First-principles data

At the HSE06 level, HgN2W [#194] shows a near-Fermi-level density of states (DOS, window half-width ≈ 0.2 eV) of 0.262 states/eV per atom.
At the r2SCAN level, GeO4Ti [#113] shows a lowest q = 0 optical phonon frequency ν_opt (minus sign if imaginary) of 76.24 cm⁻¹, a lattice thermal conductivity (κxx + κyy + κzz)/3 at 300 K of 9.108 W/m·K, a κL (⊥ c, 300 K) of 9.247 W/m·K, a phonon thermal conductivity along the c-axis at 300 K of 8.830 W/m·K and a lattice thermal conductivity (κxx + κyy + κzz)/3 at 300 K with one isotope per element of 9.180 W/m·K.
According to PET-OMat-S (machine-learned potential), As2Mg [#11] has a V/N of 22.7 Å³ per atom.
At the r2SCAN level, Mg2VO4 [C2/m] (remark: doubtful) shows a directional harmonic mean hole mass ⟨1/mh*⟩⁻¹ of 3.107 m_e.